With ωB97M-V//r2SCAN+rVV10, we obtain for CH$_4$ on the fully C–H terminated 4H-SiC(000-1) surface (coverage 1.02 per nm², intact) (remark: not checked against measurements) an energy of adsorption, negative when adsorption is favorable of -0.13 eV.
Calculations on MoOCl$_4$ adsorbed on Si-terminated tetragonal MoSi$_2$(112) precovered with 6.5 CH$_3$ per nm² (1.24 nm² cell) with r2SCAN+rVV10//rev-vdW-DF2 (remark: the same calculation in rev-vdW-DF2 missed its lab check on clean surfaces; the surface itself rearranges; the layer rearranges into a higher form than its reference, and a lower one may exist; an adsorbed state may be short-lived; the layer has a lower arrangement that the search missed; may include a further rebuilding of the surface) yield an E$_{ad}$ (negative = bound) of -1.80 eV.
Calculations on RuOF$_4$ on the (0001) surface of ruthenium precovered with 7.9 CO species per nm² (1.02 nm² cell) with rev-vdW-DF2 (remark: this method missed its lab check on clean surfaces) yield an E$_{ad}$ (negative = bound) of -3.90 eV and an adsorption energy relative to that on the clean surface (positive = destabilized) of 0.71 eV.
Calculations on SiCl3N(C(CH3)(NCH3))(CH3) adsorbed on Co/Si-terminated CoSi2(110) with optB88-vdW//rev-vdW-DF2 (remark: the same calculation in rev-vdW-DF2 missed its lab check; a lower, chelated state may have been missed) yield an E$_{ad}$ (negative = bound) of -0.87 eV and a formation energy against CH$_4$(g), NH$_3$(g), SiH$_4$(g), HCl(g) and H$_2$(g) of 0.44 eV.
With HSE06-D3//r2SCAN+rVV10, we obtain for Ta(NMe2)5 adsorbed on bare In0.5Ga0.5As(110) (coverage 0.51 per nm², intact) (remark: the same calculation in r2SCAN+rVV10 missed its lab check; the alloy is an ordered stand-in) an energy of adsorption, negative when adsorption is favorable of -1.58 eV.
With ωB97M-V//r2SCAN+rVV10, we obtain for CO on GaAs(110) with every top Ga capped by one OH and every top As capped by one H (coverage 0.74 per nm², intact) (remark: not checked against measurements; the surface is metastable, as it has a lower form; at best metastable, as a reacted form is lower in r2SCAN+rVV10) an energy of adsorption, negative when adsorption is favorable of -0.18 eV.
With rev-vdW-DF2//r2SCAN+rVV10, we obtain for adsorbed ZrCl$_4$ on bare amorphous HfO$_2$ (coverage 0.84 per nm², intact) (remark: not checked against measurements; partly dissociated, with a bond stretched by over 18%; one small patch, and a learned potential made the glass; at best metastable, as a reacted form is lower in r2SCAN+rVV10) an energy of adsorption, negative when adsorption is favorable of -3.18 eV.
With RPBE//rev-vdW-DF2, we obtain for adsorbed Si$_2$H$_6$ on the silicon-terminated (10-12) surface of TaSi$_2$ already bearing 7.9 CH$_3$O per square nanometer (1.53 nm² cell) (remark: the same calculation in rev-vdW-DF2 missed its lab check on clean surfaces; the surface itself rearranges; the layer rearranges into a lower form than its reference; an adsorbed state may be short-lived; it may split as it lands; the layer has a lower arrangement that the search missed; the search may have missed a lower arrangement of the layer; may include a further rebuilding of the surface) an E$_{ad}$ (negative = bound) of 0.17 eV.
Calculations on F adatom on Al/Rh-terminated RhAl(110) with 6.9 Al(CH$_3$) per nm² preadsorbed (1.01 nm² cell) with rev-vdW-DF2 (remark: this method missed its lab check on clean surfaces; the surface itself rearranges; the layer rearranges into a higher form than its reference, and a lower one may exist) yield an E$_{ad}$ (negative = bound) of -4.58 eV and an adsorption energy relative to that on the clean surface (positive = destabilized) of 0.14 eV.
Calculations on pyridine adsorbed on Ge(110), with one H on each top Ge atom (coverage 0.74 per nm², intact) with RPBE-D3//r2SCAN+rVV10 (remark: not checked against measurements) yield an energy of adsorption, negative when adsorption is favorable of -0.35 eV.
Calculations on tetrakis(dimethylamido)hafnium adsorbed on bare Nb(110) (coverage 0.81 per nm², intact) with rev-vdW-DF2 (remark: the same calculation in r2SCAN+rVV10 missed its lab check) yield an energy of adsorption, negative when adsorption is favorable of -2.71 eV.
With ωB97M-V//r2SCAN+rVV10, we obtain for Ti(NMe2)4 adsorbed on Si(110), with one H on each top Si atom (coverage 0.80 per nm², intact) (remark: not checked against measurements) an energy of adsorption, negative when adsorption is favorable of -0.67 eV.